Simulation summary

formula; symmetry; system; method; nearest-neighbour distance d_NN of Pd (neighbour: O), charge +2 [Å]; nearest-neighbour distance d_NN of Pd (neighbour: O), charge +1 [Å]; nearest-neighbour distance d_NN of Pd (neighbour: O), charge 0 [Å]; nearest-neighbour distance d_NN of Pd (neighbour: O), charge -2 [Å]
monoclinic HfO2; P21/c, monoclinic; Pd_i; r2SCAN; 2.00; 2.10; 2.07; 2.14